- tetragonal Ba2MgSi2O7, Sn(Si), site fraction 1/8: r2SCAN0 calculated widest gap near the Fermi level 6.558 eV, calculated gap between filled and empty levels 6.558 eV; vs measured: Ba2MgSi2O7 (phase not stated): band gap = 7.44 eV (approximate, host of Eu-doped phosphor, photoluminescence excitation)
- Cu2ZrSSeTe(001) surface (space group #12), slab thickness = 21.1 Å: PET-OMAD-S+D3(BJ) (machine-learned potential) surface energy 0.81 J/m²
- CaMgNiGe2 (space group #119), Sc(Ca), site fraction 1/5: WC (remark: doubtful: it includes the strain energy of another functional's geometry) substitution energy 0.03 eV
- MgV4O10 (space group #2), Va(V)⁰ (6-fold site), 30 atoms/cell: r2SCAN net spin moment of the cell 1 μB, largest spin moment on one atom 0.480 μB
- URh2Ge2(100) surface (space group #129), slab thickness = 4.1 Å: HSE06 (remark: not the ground state; doubtful) work function 3.76 eV
- YRh2Sn (space group P63/mmc): PBEsol bulk modulus 132 GPa
- Sc2CdS4 thiospinel: LDA volume 21.1 Å³ per atom
- GaTaO4 (space group #30), O(i)⁰, 24 atoms/cell: r2SCAN largest shift of a host atom 0.996 Å
- SbSI (space group #12), Te(I), site fraction 1/12: rVV10 (remark: doubtful: the moment doesn't fit the electron count, so bands are partly filled on this k-mesh) net spin moment of the cell 0.512 μB, largest spin moment on one atom 0.231 μB
- Ca6RuO8 (space group I4/mmm), neutral H interstitial, 30-atom cell, from the pure elements: MACE-MPA-0 (machine-learned potential) formation energy 0.22 eV
- PtGeSb(001) surface (space group #14), slab thickness = 5.8 Å: PBEsol surface energy 0.80 J/m²
- Ca3IrIn3Ge2(10-10) surface (space group #189), slab thickness = 19.0 Å: optB88-vdW work function 2.81 eV
- CoTeS, P substituting for S in a sheet, 1 in 12: r2SCAN+SOC (remark: doubtful: it includes the strain energy of another functional's geometry) substitution energy 0.65 eV
- wurtzite-derived Mg2PN3, Sb(Mg), x_Sb = 6.25%: r2SCAN net spin moment of the cell 1 μB, largest spin moment on one atom 0.177 μB
- NiIn2Te4 (space group #82), I(Te), site fraction 1/20: r2SCAN (remark: doubtful: the cells may be in different spin or electronic states, so their differences needn't come from the stated change) mean distance from the doped site to its nearest neighbour 2.698 Å
- β-Ga2O3, As(Ga) (4-fold site), site fraction 1/12: DD-r2SCANH calculated widest gap near the Fermi level 4.095 eV, calculated gap between filled and empty levels 4.095 eV; vs measured: undoped Ga2O3 (C2/m): band gap = 4.9 eV (bulk)